Computed values

Crystal, Case, Method, Remark, "Vacuum-level step change ΔΔE_vac (doped minus undoped, positive minus negative side of the polarisation) [eV]"
"substrate-free ZrO₂ film with a thickness of 6 cation layers, cut parallel to the (001) plane of the polar Pca21 crystal", "polar c axis, 1 × 2 in-plane cell, 2 OH⁻/H⁺ pairs (OH⁻ added to the positive face, H⁺ to the negative face), Ta_Zr and N_O co-doping at 1 and 1 per 53 Å² cell, dopants in the middle layers", PBEsol on r2SCAN+rVV10 geometries, not checked against measurements; sensitive to the arrangement of H; its sign can depend on which middle layer the dopants took, -0.07